Formula	Symmetry	System	Theory	Remark	Result
SiO2 on pseudomorphic Si0.5Ge0.5(001) with the in-plane lattice constant of Si	-	Si dangling bond (backed by two Si and one Ge, a centre of the Pb family) near the interface, 0.9 Å into the Si0.5Ge0.5 from interface 1, total charge 0, reaction: Si-H + H′2 → Si-H′ + HH′	r2SCAN+rVV10 + transition-state theory with a kT/h prefactor	one path at one site in one model; the products have a lower arrangement; the same calculation in HSE06 missed its lab check	log10 of the ZPE-corrected reverse rate constant in s⁻¹ at 125 °C -16.7; log10 of the ZPE-corrected reverse rate constant in s⁻¹ at 400 °C -4.4
(0001)-oriented α-Al2O3 with a hydroxylated surface (15.3 bridging OH sites/nm²)	-	loss peak (mostly the O-H stretch of hydrogen-bonded OH bonded to two Al) in the infrared difference spectrum (after less before, reacting groups only, field normal to the surface, 20 cm-1 line width) of the step O-H* + (O)2HfCl2* → (O)3HfCl* + HCl (earlier: HfCl4 binds at O-H and loses Cl as HCl, then the grafted group loses Cl as HCl to another O-H), cell area 1.4 nm²	r2SCAN+rVV10	such values missed their lab check in r2SCAN+rVV10; the product may have lower forms	ν̃_harm 3605 1/cm
hydroxylated monoclinic HfO2(-111) with 2.3 terminal and 2.3 bridging OH/nm²	-	reaction O-H* + Cu(hfac)(vtms) → O-Cu(vtms)* + Hhfac (first ligand exchange; vtms = vinyltrimethylsilane), 1.31 nm² surface cell	ωB97M-V//r2SCAN+rVV10	not checked against measurements	reaction energy from separated reactants to separated products 0.67 eV; overall reaction energy at the best site found, separated reactants to separated products -0.19 eV; energy of the adsorbed products relative to the separated reactants, before desorption -0.23 eV; energy required to desorb the gaseous product 0.90 eV
gaseous SnH2Br	-	name: bromodihydridotin	binary-encounter-Bethe (BEB) theory on G0W0 levels//ωB97X-D3(BJ)	not checked against measurements	electron-impact total ionization cross section (TICS) at 70 eV 9.59 Å²; electron-impact total ionization cross section (TICS) at 100 eV 8.73 Å²; electron-impact total ionization cross section (TICS) at 200 eV 6.30 Å²; electron-impact total ionization cross section (TICS) at 500 eV 3.43 Å²; electron-impact total ionization cross section (TICS) at 1000 eV 2.02 Å²
α-quartz silica	P3221	lithium in an interstitial position complexed with silicon-site gallium (Li_i–Ga_Si), charge -1, spin 1/2, about C1 symmetry, nucleus: O with 2 Si at 1.60 to 1.61 Å, 3.35 Å from the atom with the most spin	HSE	this charge is never the stable one	site-projected net spin of p character (PAW sphere) 0.008 electrons
Ge(001)-2×1 surface without adsorbates	-	band of the Si-H stretch of SiH2 bonded to C and Ge (2 modes per cell) at the reacting site after the step SiH3CH3(g) → SiH2CH3* + H* (at the two atoms of one dimer (bare Ge and bare Ge)), cell area 2.6 nm²	GGA-PBEsol	the product may have lower forms	intensity-weighted band center in the harmonic approximation 2124 1/cm
near-interface oxygen vacancy at Al2O3/4H-SiC(0001)	-	2.9 Å into the amorphous Al2O3 from interface 1, the Si face, (0001), of 4H-SiC against Al2O3, total charge +1, reaction: H in the O vacancy → the vacancy + H on a nearby anion	HISS + transition-state theory with a kT/h prefactor	one path at one site in one model; not checked against measurements	log10 kf (kf in s⁻¹, ZPE-corrected) at 125 °C -17.2; log10 kf (kf in s⁻¹, ZPE-corrected) at 400 °C -4.7; log10 of the ZPE-corrected reverse rate constant in s⁻¹ at 125 °C -1.0; log10 of the ZPE-corrected reverse rate constant in s⁻¹ at 400 °C 4.9
InSb (F-43m) with Ge on 1.56% of the Sb sites (2.3×10²⁰ cm⁻³)	-	periodic array of neutral dopants, at the undoped r2SCAN+rVV10 lattice, no spin-orbit coupling	r²SCAN	the same calculation in HSE06 missed its lab check	calculated band-gap change ΔEg for jellium hole doping of the pure host to the same carrier concentration 0.002 eV; absorption-edge upshift ΔE (undoped host + jellium, same hole concentration p) 0.259 eV; optical effective mass of the undoped host with the same number of holes in a jellium background 0.365 m₀; unscreened plasma energy of the undoped host at the same hole concentration with a jellium background 0.922 eV
a-GaZnO (Ga:Zn = 5:1)	-	Ga atom (bonded to 4 O at 1.82 to 1.87 Å) (the lower in coupling of 2 such), melt-quench model no. 8, without defects	r2SCAN with semicore states	such values missed their lab check; a learned potential made the glass	C_Q (e²qQ/h) of ⁷¹Ga -13.6 MHz
reaction Mo(CH2CHCH2)Cp(CO)2* + O* → Mo(CH2CHCH2)(CO)2* + cyclo[CH(O)CHCHCHCH]* on Mo(321)	-	-	harmonic transition-state theory on optB88-vdW//rev-vdW-DF2	the same calculation in rev-vdW-DF2 missed its lab check on barriers; the barrier may be far too high, as the path may not begin at the reactant's lowest pose; only an estimate, as no saddle converged	log10 of the reverse rate constant in s⁻¹ at 300 °C, per site at unit coverages -4.8
pristine Ti(0001)	-	ordered monolayer of the phosphonic acid C18H39O3P (R-PO(OH)2 → RPO3H* + ½ H2, R = octadecyl), surface density 3.85 molecules per nm², 2 in each cell	r2SCAN+rVV10 on rev-vdW-DF2 geometries	not checked against measurements; r2SCAN+rVV10's magnetism here may be an artefact; a packing that reacted further is lower, so the layer may not last; without spin, though the layer may be magnetic	ΔE_rxn per molecule (vs uncoated surface + gas, negative if favourable) -5.35 eV
fourth intermediate in the aqueous cleavage of the Ge-O bond of Ge(OGeH3)2(OH)-OGeH3 (a cluster model of GeO2) by acid hydrolysis with H3O⁺	-	3 further explicit waters, etchant at 1 mol/L, associative path; at this point: adduct	ωB97M-V/SMD//B3LYP-D4	-	bond order (Wiberg) of the Ge–O linkage to the departing fragment 0.28; intrinsic atomic orbital partial charge on the central germanium atom 1.72 e; charge of the departing O atom in the intrinsic atomic orbital basis -0.78 e
cerium-doped tetragonal-phase ZrO2 (P42/nmc), doping level 12.5% of cation sites	-	in-plane lattice fixed to the polar phase's (111) plane at +2% biaxial strain, most stable orientation of this phase, one Zr28Ce4O64 special quasirandom structure	GGA-PBEsol	the same calculation in r2SCAN+rVV10 missed its lab check; the tetragonal cell is distorted, and is tetragonal only on average	ΔE vs. polar Pca21 film -0.9 meV per formula unit
GaN(10-10), with one NH2 on each top Ga and one H on each top N, after adsorbing 6.1 HF per nm²	-	removal of one surface atom as GaF3(g), 0.99 nm² cell	RPBE//r2SCAN+rVV10	not checked against measurements; an upper bound	lowest-energy removal cost among the sites examined, any ligands taken off the surface 2.81 eV
NbN (niobium nitride)	P-6m2	bismuth diffusion via vacancies, on the Nb sublattice, in a pair with one Nb vacancy	optB86b-vdW on r2SCAN geometries	not checked against measurements; activation energies built on it missed their lab check	activation energy for migration within the (001) plane 3.12 eV; upper bound on the migration barrier for three-dimensional diffusion 3.45 eV; E_saddle,max (solute hops) − E_min (solute–vacancy pair) 1.70 eV
the reaction CHC* → C2* + H* on Ir(100)	-	-	harmonic transition-state theory on optB88-vdW//rev-vdW-DF2	the same calculation in rev-vdW-DF2 missed its lab check on barriers	log10(k1/s⁻¹), forward step, T = 200 °C -0.1; log10(k1/s⁻¹), forward step, T = 300 °C 2.2; log10(k1/s⁻¹), forward step, T = 400 °C 3.9; log10 of the reverse rate constant in s⁻¹ at 300 °C, per site at unit coverages 7.6